Calculated properties

TiB (Pnma), (110) surface, 8.1 Å film / r2SCAN / specific surface energy 3.27 J/m2